Simulation summary

r2SCAN meta-GGA predicts that Bi24V2O41 (P222) has a hole effective mass along [010] of 0.61 mₑ and a hole effective mass along the a axis of 3.8 mₑ.

r2SCAN meta-GGA predicts that Ba5Al5P (P-6m2) has a Drude plasma frequency of 0.89 eV, a root-mean-square Fermi velocity of 2.30 ×10⁵ m/s, an electrical resistivity times electron MFP of 152 ×10⁻¹⁶ Ω m², a minimum unscreened plasma frequency of 0.77 eV, a maximum plasma frequency of 0.94 eV and a resistivity × MFP along the best axis of 141 ×10⁻¹⁶ Ω m².

HSE06 hybrid DFT gives Na3Sr2UTe6 (C2/m) a theoretical VBM–CBM gap of 1.37 eV.

r2SCAN meta-GGA gives SrBiO3 (R-3) an electron density-of-states effective mass of 0.84 mₑ, an effective DOS N_c (T = 300 K) of 1.9e+19 cm⁻³, an energy distance from the lowest conduction band to the next of 3.41 eV, a hole effective mass m_h* of 0.97 mₑ, a DOS effective mass m*_DOS (holes) of 6.5 mₑ and an effective DOS N_v (T = 300 K) of 4.2e+20 cm⁻³.

r2SCAN+rVV10 predicts that C20H17N3 (P21) has an electron density-of-states effective mass of 7.1 mₑ, an effective DOS N_c (T = 300 K) of 4.8e+20 cm⁻³, an energy distance from the lowest conduction band to the next of 0.00 eV, a hole effective mass m_h* of 6.5 mₑ, a DOS effective mass m*_DOS (holes) of 5.6 mₑ and an effective DOS N_v (T = 300 K) of 3.3e+20 cm⁻³.

r2SCAN+U gives Ra4CeMn3O12 (R-3m) a ΔE_f of -2.74 eV per atom.

r2SCAN meta-GGA predicts that LaYCo2Ge2C (Cm) has a principal EFG component V_zz at the La site of -4.31 ×10²¹ V/m², an asymmetry parameter η of the La EFG tensor of 0.56, a La quadrupolar coupling constant C_Q (absolute value) of 21.5 MHz, a highest zero-field quadrupole resonance frequency of the La nuclei of 4.46 MHz, a principal EFG component V_zz at the Y site of -3.52 ×10²¹ V/m² and an asymmetry parameter η of the Y EFG tensor of 0.45.

r2SCAN meta-GGA predicts that YScRuPd (F-43m) has a mean Y Bader volume of 14.0 Å3, a mean Sc Bader volume of 11.1 Å3, a mean Ru Bader volume of 25.8 Å3 and a mean Pd Bader volume of 23.7 Å3.

r2SCAN+rVV10 predicts that C10H10N4 (P-1) has an electron density-of-states effective mass of 4.8 mₑ, an effective DOS N_c (T = 300 K) of 2.6e+20 cm⁻³, an energy distance from the lowest conduction band to the next of 0.21 eV, a hole effective mass m_h* of 16 mₑ, a DOS effective mass m*_DOS (holes) of 11 mₑ and an effective DOS N_v (T = 300 K) of 9.3e+20 cm⁻³.

r2SCAN+U predicts that FeTe3O7Br (P21/c) has a magnetic moment per atom of 0.00 μB/atom.

HSE06 hybrid DFT predicts that ordered Ba3As0.5P1.5 (R3) has a theoretical VBM–CBM gap of 1.43 eV.

r2SCAN meta-GGA gives Pd2Pt3Zn3 (Immm) a C44 of 92.5 GPa, a C55 of 80.0 GPa and a C66 of 68.2 GPa.

r2SCAN meta-GGA predicts that In6Ga2Sn (C2/m) has a gallium 4p occupation number per atom of 1.8, an occupied Ga 4p band centre relative to E_F of -3.90 eV, a tin 5s occupation number per atom of 1.5, an occupied Sn 5s band centre relative to E_F of -6.52 eV, a tin 5p occupation number per atom of 2.3 and an occupied Sn 5p band centre relative to E_F of -3.05 eV.

r2SCAN meta-GGA predicts that Ba2Sr (I4/mmm) has a Drude plasma frequency of 1.91 eV, a root-mean-square Fermi velocity of 3.46 ×10⁵ m/s, an electrical resistivity times electron MFP of 50.5 ×10⁻¹⁶ Ω m², a minimum unscreened plasma frequency of 1.69 eV, a maximum plasma frequency of 2.28 eV and a resistivity × MFP along the best axis of 36.6 ×10⁻¹⁶ Ω m².

r2SCAN meta-GGA gives ZrTi2W (P4/mmm) an average Bader charge of Zr of 0.14 e, an average Bader charge of Ti of 0.81 e and an average Bader charge of W of -1.72 e.

r2SCAN shifted to the HSE06 gap predicts that LiBSe3 (P-1) has an index of refraction at 589 nm along a principal axis tilted 37° from a of 1.92, a principal index of refraction at λ = 589 nm with vibration direction 49° from c of 2.61 and a principal index of refraction at λ = 589 nm with vibration direction 41° from c of 2.88.